Compound & Symmetry & Functional & Result \\
\hline
Mg-In-Sn compound Mg$_{7}$In$_{12}$Sn & R$\bar{3}$ & r2SCAN & mean Mg Bader volume 8.3 Å3; mean In Bader volume 32.5 Å3; mean Sn Bader volume 39.5 Å3 \\
BaPtWO6 & P312 & r2SCAN & mean Ba Bader volume 25.9 Å3; mean Pt Bader volume 13.0 Å3; mean W Bader volume 8.8 Å3; mean O Bader volume 15.0 Å3 \\
Sc-Rh-Zn compound Sc$_{5}$Rh$_{6}$Zn & Immm & r2SCAN & mean Sc Bader volume 9.8 Å3; mean Rh Bader volume 21.5 Å3; mean Zn Bader volume 13.0 Å3 \\
AuScS$_{2}$ (gold scandium sulfide) & R3m & r2SCAN & mean Au Bader volume 24.0 Å3; mean Sc Bader volume 10.0 Å3; mean S Bader volume 24.1 Å3 \\
BaZn2Sb2 & Pnma & r²SCAN+rVV10 & mean Ba Bader volume 28.5 Å3; mean Zn Bader volume 17.9 Å3; mean Sb Bader volume 36.3 Å3 \\
Cs$_{2}$WCl$_{2}$F$_{4}$ & C2/m & r²SCAN+U+rVV10 & mean Cs Bader volume 34.8 Å3; mean W Bader volume 11.8 Å3; mean Cl Bader volume 29.8 Å3; mean F Bader volume 16.6 Å3 \\
ordered W$_{0.5}$Mo$_{0.5}$Co$_{3}$ & Pmm2 & r2SCAN & mean W Bader volume 13.8 Å3; mean Mo Bader volume 13.1 Å3; mean Co Bader volume 11.0 Å3 \\
LiClO$_{4}$·H$_{2}$O & C2/c & r2SCAN & mean Li Bader volume 3.2 Å3; mean H Bader volume 2.0 Å3; mean Cl Bader volume 5.2 Å3; mean O Bader volume 15.6 Å3 \\
LiLuP$_{2}$S$_{6}$ & C2/c & r²SCAN+rVV10 & mean Li Bader volume 3.9 Å3; mean Lu Bader volume 13.9 Å3; mean P Bader volume 10.9 Å3; mean S Bader volume 30.8 Å3 \\
Co2TeSeBr2 & Pmm2 & r²SCAN+rVV10 & mean Co Bader volume 11.0 Å3; mean Te Bader volume 25.5 Å3; mean Se Bader volume 23.4 Å3; mean Br Bader volume 30.7 Å3 \\
Ba$_{4}$OSe$_{3}$ & Pmm2 & r²SCAN+rVV10 & mean Ba Bader volume 28.5 Å3; mean O Bader volume 24.0 Å3; mean Se Bader volume 41.7 Å3 \\
ordered Mg$_{4.5}$Zn$_{0.5}$In & P4/mmm & r2SCAN & mean Mg Bader volume 11.8 Å3; mean Zn Bader volume 41.7 Å3; mean In Bader volume 54.5 Å3 \\